Calculations on rock-salt BaO(001) surface [No. 225] (t$_{film}$ = 11.2 Å) with GGA-PBE yield an ionization energy of 3.0 eV. Experiment gives BaO (Fm-3m) an ionisation energy of 5 eV (photoemission threshold).

With r²SCAN, we obtain for a free-standing 2D crystal of Na$_2$ReBr$_6$ an ionization energy of 6.8 eV.

Calculations on a free-standing 2D crystal of ZnGeCl$_6$ [No. 5] (number of layers: 2) with r2SCAN+D3(BJ) yield an ionization energy of 8.0 eV.

Calculations on a (0001)-oriented film of SiO$_2$ (ca. 7 Å thick, outermost oxygen exchanged for selenium) with PBE0@PBE yield an ionization energy of 7.6 eV.

Calculations on a free-standing 2D crystal of ordered HfS$_{1.5}$Se$_{0.5}$ [No. 8] (1L) with HSE yield an ionization energy of 6.5 eV.

Calculations on the (11-20) surface of CdAl2HfO6 [P-3m1] (5.1 Å film) with HSE06@PBE yield an ionization energy of 7.0 eV.

With PBEsol+D3(BJ), we obtain for a free-standing 2D crystal of ordered SnS$_{1.5}$Se$_{0.5}$ [No. 12] (number of layers: 2) an ionization energy of 6.3 eV.

With HSE06@PBE, we obtain for a free-standing 2D crystal of Bi$_2$Sb$_2$SeTe$_2$S$_3$ an ionization energy of 5.6 eV.

Calculations on ordered Sn$_{0.5}$Si$_{0.5}$O$_2$(100) surface [No. 113] (t$_{film}$ = 8.9 Å) with GGA-PBEsol yield an ionization energy of 7.6 eV.

Calculations on a (110)-oriented film of MgO (ca. 7 Å thick, outermost magnesium exchanged for zinc) with RPBE yield an ionization energy of 5.3 eV.

Calculations on α-Al$_2$O$_3$(0001) surface (t$_{film}$ = 8.7 Å) with HSE06@PBE yield an ionization energy of 7.9 eV.

Calculations on ordered Ga$_{0.5}$Al$_{0.5}$P(11$\bar{2}$0) surface [No. 160] (t$_{film}$ = 3.9 Å) with HSE06@PBE yield an ionization energy of 6.3 eV.

Calculations on ordered Cd$_{0.5}$Hg$_{0.5}$Te(100) surface [No. 31] (t$_{film}$ = 9.2 Å) with GGA-PBE yield an ionization energy of 5.2 eV.

With GGA-PBE, we obtain for BaSeS(010) surface [No. 9] (t$_{film}$ = 9.9 Å) an ionization energy of 4.4 eV.

Calculations on NaTaO$_3$(100) surface [No. 63] (t$_{film}$ = 14.4 Å) with MS2 yield an ionization energy of 7.4 eV.

With r2SCAN+D4, we obtain for a free-standing 2D crystal of γ-GaSe [No. 160] (number of layers: 2) an ionization energy of 5.7 eV. Measurements on GaSe (phase not stated) find an ionisation energy of 5.4 eV.